TiNbAl (space group P63/mmc) was studied in MACE-MPA-0 (machine-learned potential), where its enthalpy of formation equals -0.3 eV per atom.
Within AM05, SrScAgSe$_3$ (space group Cmcm, No. 63) (remark: doubtful: it includes the strain energy of another functional's geometry) is found to have an enthalpy of formation of -1.4 eV per atom.